Computed values

Task: estimate the r²SCAN ΔSCF on r²SCAN+rVV10 geometries result for a C atom (bonded to 3 H and N; C-N 1.42 Å; one of 2 alike) of intact adsorbed ZrCp(NMe2)3 on Ru(0001) with one hcp-bound O atom per four top-layer Ru atoms (2×2 periodicity) (coverage 0.99 × 10¹⁴ cm⁻²) (remark: its lab check passed, but had no case like this).
Answer: C 1s binding energy (referenced to the Fermi level, calibrated to one measured line) 285.04 eV

Task: estimate the r2SCAN meta-GGA result for an O atom (bonded to 1 Ga and 2 Zn; to 1 Ga and 3 Zn without the defect; 3.54 Å from the defect) at an O vacancy (charge +2; the missing O was bonded to 1 Ga and 3 Zn; nearest metals Ga at 2.3 Å, Zn at 2.6 Å, Zn at 3.1 Å, Zn at 3.5 Å and Ga at 3.6 Å) in InGaZnO4 in a low-density amorphous state at 5.53 g/cm³ (remark: not checked against measurements; a learned potential made the glass; without the cell's charged background, about 0.2 eV higher per unit of positive charge; with the core hole its sign may differ).
Answer: initial-state oxygen 1s core-electron binding energy minus its mean value in the film without defects -0.93 eV and change in the atom's initial-state O 1s binding energy on introducing the defect -0.46 eV

Task: estimate the r²SCAN+rVV10 result for the etch step (*Si)SiH2F + HCl(g) → *SiH + SiH2ClF(g) (HCl breaking the last Si-Si back bond) on Si(111) with one H on each top Si atom (lateral cell area of 1.15 nm²) (remark: this method missed its lab check on barriers).
Answer: forward activation barrier starting from the adsorbed reactant 1.20 eV, relative energy of the transition state, with the separated reactants as zero 0.99 eV and E_TS − E_products(ads) 1.99 eV

Q: What does PBE0-D3(BJ)/SMD//B3LYP-D4 give for the aqueous cleavage of the Ge-Si bond of Ge(OH)3-SiH3 (a cluster model of SiGe) by HF (3 further explicit waters, etchant at 1 mol/L, associative path) (remark: this method missed its lab check)?
A: The complexation free energy at 25 °C (reactant complex minus separated reactants) is 21.0 kJ mol⁻¹, the ΔG of the first intermediate (adduct) vs. separated reactants at 25 °C is 42.7 kJ mol⁻¹, the Gibbs energy of the 2nd intermediate with respect to the infinitely separated reactants at 25 °C (bond ruptured, new group attached to the centre) is 163.5 kJ mol⁻¹ and the Gibbs free energy of the product complex relative to the separated reactants at 25 °C is 11.4 kJ mol⁻¹.

Task: estimate the optB88-vdW//rev-vdW-DF2 result for CCCHCHO* → CHCHCC* + O* on Cu(111) (remark: the same calculation in rev-vdW-DF2 missed its lab check).
Answer: reaction barrier measured from the adsorbed reactant 1.78 eV

Task: estimate the r²SCAN+rVV10 result for a superlattice of alternating rutile TiO2 and HfO2 layers in the (110) orientation (space group Pm, 1 then 3 cation planes repeated, no applied stress) (remark: not checked against measurements).
Answer: ⟨Ti–X⟩ bond length 1.930 Å, minimum Ti bond distance d_min 1.793 Å, effective coordination number (ECoN) of Ti 4.6, largest titanium shift from the ideal position 0.28 Å, ⟨Hf–X⟩ bond length 2.075 Å and minimum Hf bond distance d_min 2.066 Å

Task: estimate the r²SCAN on HSE06 geometries result for a Ta interstitial defect in monoclinic HfO2 (charge 0, spin 1/2, about C1 symmetry, nucleus: O with 4 Hf at 2.11 to 2.26 Å, 3.29 Å from the atom with the most spin).
Answer: nuclear quadrupole coupling constant of ¹⁷O -1.00 MHz and integrated spin magnetization in the atom's Voronoi volume 0.050 electrons

Task: estimate the PBEsol ΔSCF on r²SCAN geometries result for an O atom (bonded to 3 Hf at 2.05 to 2.25 Å; 2.8 Å from the defect's centre; 4.3 Å into the amorphous HfO2 from the electrode's outer plane) at N on O's site (2.0 Å into the amorphous HfO2 from the electrode's outer plane) in a stack of a-HfO2/a-SiO2 between TiN(001) electrodes with 1.7 extra O atoms per nm² (remark: atoms' shifts narrowly missed their lab check; one small model of the interface; the oxide's binding energies are probably too high).
Answer: O 1s binding energy relative to the Fermi level, calibrated to one measured line 531.24 eV